{"formula": "InTa(PO4)2(SO4)", "sg": "Cc", "case": "point defect Mg_In", "xc": "DD-RSH-CAM", "remark": "further charges may be stable", "acceptor ionization energy (0/−1) [eV]": 2.96, "Ec − ε(0/−1) [eV]": 4.61}